Computed values

ωB97X-D3(BJ) run on reaction of SiH2Cl2 with Si2H6 to form SiH3SiH2Cl and SiH3Cl in the gas phase finished: 298 K reaction entropy at 1 bar = 11.5 J/(mol K), zero-point energy correction to the reaction enthalpy = 0.6 kJ mol⁻¹
TASK on r²SCAN geometries run on InAs (F-43m) with Be on 3.12% of the In sites (5.6×10²⁰ cm⁻³), periodic array of neutral dopants, at the undoped r2SCAN+rVV10 lattice, no spin-orbit coupling (remark: not checked against measurements) finished: doped-to-undoped band velocity ratio at the Fermi surface, corrected for supercell band folding = 0.97, retained spectral weight (unfolded band, Fermi surface) = 98 %, fraction of the band's weight on beryllium at the Fermi surface = 0.3 %, projection of the pristine host band onto the atom the dopant replaces, at the Fermi surface = 0.8 %
r²SCAN+rVV10 run on single W atom on suspended 1H-MoS2 monolayer with a nearest opposite-face pair of S vacancies at 2% biaxial tension, saddle-point geometry for through-sheet diffusion finished: distance from the sheet's mid-plane = 0.41 Å, atoms-in-molecules (AIM) charge on W = 0.23 e, Hirshfeld magnetic moment of W = 0.00 μ_B, total spin magnetic moment = 0 μ_B, shortest tungsten–molybdenum distance = 2.25 Å, shortest tungsten–sulfur distance = 2.69 Å
PBE0-D3(BJ)//ωB97X-D3(BJ) run on WF3Cl + Cl⁺ + 2e⁻ channel in the electron ionization of gas-phase WF3Cl2 (remark: not checked against measurements; a ground state's spin is unsure) finished: thermochemical threshold E_th(0 K) = 16.51 eV
ωB97M-V/SMD//B3LYP-D4 run on the aqueous oxidation of the Si-Ge bond of Si(GeH3)2F-GeH3 (a cluster model of SiGe) by HO2⁻, 3 further explicit waters, etchant at 1 mol/L, multistep oxidation (remark: this method missed its lab check; rough, as its top isn't a saddle; ωB97M-V's barriers for Ge and SiGe are far above those from measured etch rates) finished: effective activation Gibbs energy at 25 °C (maximum rise above the lowest preceding minimum, reactants and off-path minima included) = 43.3 kJ mol⁻¹, log10 of the Eyring rate constant per bond (s⁻¹) at 25 °C and 1 M etchant = 5.2, log10 of the bimolecular Eyring rate constant per bond (L mol⁻¹ s⁻¹, 25 °C, dilute limit) = 8.1
r²SCAN+rVV10 with spin–orbit coupling run on W_i within the layer of freestanding monolayer WSe2 (2H phase) under a biaxial tensile strain of 2% (remark: the same atoms are lower as another defect; such values missed their lab check) finished: (1+/0) thermodynamic transition level above the valence band edge = 0.12 eV, (1+/0) thermodynamic transition level below the conduction band edge = 1.04 eV, position of the +1/0 defect transition level relative to E_vac = -5.04 eV, (0/1-) thermodynamic transition level above the valence band edge = 1.30 eV, (0/1-) thermodynamic transition level below the conduction band edge = -0.13 eV, position of the 0/-1 defect transition level relative to E_vac = -3.87 eV
HSE06 ΔSCF on r²SCAN geometries run on 2H-WS2 (space group P63/mmc, hexagonal), carbon on the sulfur site adjacent to the tungsten vacancy, 2H polytype, at the measured lattice, charge 0, atom: W with 5 S at 2.26 to 2.39 Å, 2.5 Å from the defect (remark: such values missed their lab check, which had only other elements) finished: binding-energy shift of the W 4f photoemission peak from its position in the defect-free material = -0.41 eV
HSE06-D3//r²SCAN+rVV10 run on AsH3 adsorbed on amorphous Si3N4 with 4.3 NH2 and 4.3 NH per nm², coverage 0.86 per nm², intact (remark: not checked against measurements; one small patch, and a learned potential made the glass; the surface is metastable, as it has a lower form) finished: ΔE_ads (negative means binding) = -0.49 eV
CCSD(T)//ωB97X-D3(BJ) run on the gas-phase dissociative ionization e⁻ + SiHClBr → SiHCl⁺ + Br + 2 e⁻ (remark: not checked against measurements) finished: thermochemical threshold E_th(0 K) = 11.75 eV
r²SCAN ΔSCF run on In-Ga-Zn oxide (amorphous, 3:2:1 metal atomic ratio), In atom (with a share of the trapped electrons; neighbours O at 2.20, 2.21, 2.30, 2.31 and 2.33 Å; nearest metal In at 2.85 Å; 4.74 Å from the defect) at interstitial H (charge -1; as a hydroxyl; nearest metals Zn at 2.6 Å, Ga at 2.6 Å, In at 2.8 Å, Ga at 2.9 Å and Zn at 3.3 Å) (remark: not checked against measurements; a learned potential made the glass; metals trap two of the electrons, and in HSE06 such forms are almost never as stable as charge +1; includes a lasting rearrangement of the glass; without the cell's charged background, about 0.2 eV higher per unit of positive charge) finished: core-electron binding energy shift ΔCEBE of In 3d from the In mean in the defect-free film = -0.41 eV
RPBE//r²SCAN+rVV10 run on H-covered GaN(000-1), reaction H* → H(g) (desorption of a radical) at a surface N atom, H on three top atoms in four, 1.05 nm² cell (remark: not checked against measurements) finished: ΔE_des = 4.54 eV
HSE06 on r²SCAN geometries run on In-Ga-Zn oxide (amorphous, 1:3:2 metal atomic ratio), O atom (bonded to 2 Ga and 1 Zn; 3.40 Å from the defect) at an O vacancy (charge 0; the missing O was bonded to 1 In, 1 Ga and 1 Zn; nearest metals Zn at 1.7 Å, In at 2.0 Å, Ga at 2.6 Å, Zn at 3.2 Å and Ga at 3.6 Å) (remark: such values missed their lab check; a learned potential made the glass) finished: C_Q(¹⁷O) = 3.88 MHz
PBE0-D3(BJ)//ωB97X-D3(BJ) run on dissociative ionization of gas-phase SiHBrI by electron impact to give SiHBr⁺ + I + 2e⁻ (remark: not checked against measurements) finished: thermochemical threshold E_th(0 K) = 11.00 eV
RPBE//r²SCAN+rVV10 run on otherwise unpassivated Si(001)-(2×1) with Ge in the topmost layer, reaction SnH2* → Sn* + H2(g) (elimination from an adsorbed fragment; the group's H leaves with one of its own H atoms) bridging neighbouring atoms of two dimers in one row (Ge and Ge), surface supercell of 2.36 nm² (remark: not checked against measurements; the initial surface has a lower form; the surface rearranged as it relaxed) finished: reaction energy to the separated products = -0.47 eV, ΔE_rxn (adsorbed products, before desorption) = -0.45 eV
LAK on r²SCAN geometries run on low-density non-crystalline InGaZnO4 (mass density 5.53 g/cm³), In atom (bonded to 5 O; 2.74 Å from the defect) at an O vacancy holding two H (charge +2; as one H on metal and a hydroxyl; the missing O was bonded to 2 In and 1 Zn; nearest metals In at 2.1 Å, In at 2.1 Å, Zn at 2.6 Å, Zn at 3.6 Å and Zn at 3.6 Å) (remark: such values missed their lab check, which had only other elements; a learned potential made the glass; the sign means little, as η is near 1) finished: C_Q (e²qQ/h) of ¹¹⁵In = 140 MHz
PBEsol run on 4-formula-unit SrTiO3 perovskite supercell with 1 Hf substituted for Ti, epitaxial (001) film, -2% in-plane biaxial strain, P4 symmetry (remark: not checked against measurements; for one orientation of the dopants) finished: lowest zone-centre optical mode frequency (20-atom cell, LO–TO splitting neglected) = 67 cm-1, highest long-wavelength optical phonon frequency (20-atom cell, no longitudinal-transverse splitting) = 841 cm-1
PBEsol run on MgO (space group Fm-3m), As migration by the interstitial mechanism, path: the lowest for long-range travel, charge +3 (remark: not checked against measurements) finished: minimum eigenvalue of ΔP_ij = P_ij(saddle) − ⟨P_ij(ground state)⟩, averaged over orientations, P being the elastic dipole tensor (positive for expansion) = -8.3 eV, second-largest eigenvalue of the migration dipole tensor P_sad − ⟨P_gs⟩, ground state averaged over its orientations, positive sign for dilation = 7.4 eV, highest principal value of the activation elastic dipole tensor (saddle point minus orientation-averaged ground state, positive for expansion) = 13.2 eV
PBEsol on rescaled r²SCAN geometries run on hexagonal Pd2Si (space group P-62m, hexagonal), isolated [0001] nanowire with a diameter of 0.45 nm, made, 4 atoms/cell, cell formula Pd2Si2, 300 K, I ∥ wire axis (remark: not checked against measurements; partly reconstructed from the ideal cut) finished: ballistic quantum conductance at ΔE_F = -0.2 eV = 0.516 G₀, ballistic quantum conductance at ΔE_F = -0.1 eV = 0.0170 G₀, ballistic quantum conductance at ΔE_F = +0.1 eV = 0.0404 G₀, ballistic quantum conductance at ΔE_F = +0.2 eV = 1.17 G₀
rev-vdW-DF2 run on TiI on the mixed silicon/titanium-terminated Ti5Si3 (0001) surface (remark: some starts fell apart, so it may be short-lived) finished: Bader charge on the adsorbate (net) = 0.45 e, work function change upon adsorption at one adsorbate per 1.44 nm² = -0.05 eV, harmonic ν_max of the adsorbate = 244 cm-1
PBE0-D3(BJ) run on gas-phase reaction Mo(CO)5(NMe3) → Mo(CO)4(NMe3) + CO (remark: this method missed its lab check) finished: enthalpy of bond dissociation at 298 K = 154.8 kJ mol⁻¹, entropy of reaction, ΔS_rxn (T = 298 K, P = 1 bar) = 151 J/(mol K)
PBE0-D3(BJ)//ωB97X-D3(BJ) run on the gas-phase dissociative ionization e⁻ + GeHMe → GeMe + H⁺ + 2 e⁻ (remark: not checked against measurements) finished: thermochemical threshold E_th(0 K) = 16.42 eV
DD-RSH-CAM run on ZrO2 (space group Pca21), Si on Zr's site finished: (0/2-) thermodynamic transition level above the valence band edge = 5.52 eV, (0/2-) thermodynamic transition level below the conduction band edge = 0.95 eV
LDA run on LaLuO3 with the perovskite structure, P21/m phase, (001) film, biaxial strain of +1% (remark: not checked against measurements; 4f levels left out) finished: calculated band gap = 4.44 eV
r²SCAN+rVV10 run on WCl6/cubic TaN(100) adsorption system (bare surface, distorted), coverage 0.65 per nm², reacted: split into WCl3 (on N and Ta) and 3 × Cl (on Ta), 3 W-Cl bonds opened (remark: this method missed its lab check; the thin slab distorts; the surface is metastable, as it has a lower form; other products may be lower) finished: reactive adsorption energy relative to the gas-phase molecule (negative = exothermic) = -8.53 eV